cobalt mononitride in F-43m by TM -> volume 9.4 Å³ per atom
AlIn<sub>2</sub>Se<sub>2</sub>S<sub>2</sub> in C2/m by HSE06 hybrid DFT -> volume 22.0 Å³ per atom